First-principles data

Compound; Symmetry; System; Theory; Remark; Result
amorphous indium-zinc oxide (2:1 In:Zn); -; "O atom (bonded to 1 In and 3 Zn; 3.18 Å from the defect) at interstitial H (charge -1; as a hydroxyl; nearest metals Zn at 2.3 Å, In at 2.5 Å, In at 2.7 Å, In at 2.8 Å and In at 2.9 Å)"; LAK on r2SCAN geometries; "such values missed their lab check; a learned potential made the glass; it may ionize in a larger cell; metals trap two of the electrons, and in HSE06 such forms are almost never as stable as charge +1"; quadrupole coupling C_Q of ¹⁷O -2.29 MHz
gaseous Nb(SiMe3)F4⁻; -; doublet, anion of: tetrafluoro(trimethylsilyl)niobium; ωB97X-D3(BJ); -; largest F-Nb-Si angle 108 degrees
TiTaN2; I41/amd; Cr migration by the interstitial mechanism, an ordered alloy; PBEsol on r2SCAN geometries; not checked against measurements; "migration barrier (along [100]) 0.61 eV; migration barrier (in all three dimensions) 0.61 eV; solution energy at the highest saddle (against bulk Cr) 7.12 eV"
BaZrO3 (perovskite, 8 f.u.) with 1 La-for-Ba and 1 Li-for-Ba substitutions; -; lowest arrangement found, stress-free, space group Pm, pseudocubic axes a ≤ b ≤ c; PBEsol on r2SCAN+rVV10 geometries; not checked against measurements; "mean Born effective charge of Ba along a 2.66 e; mean Born effective charge of Ba along b 2.69 e; mean Born effective charge of Ba along c 2.77 e; mean Born effective charge of Li along a 1.18 e; mean Born effective charge of Li along b 1.14 e; mean Born effective charge of Li along c 1.02 e"